When chalcopyrite AgGaSe2(1 1 0) surface (8.4 Å film) is calculated with HSE06@PBE, the electron affinity (EA) is 4.03 eV.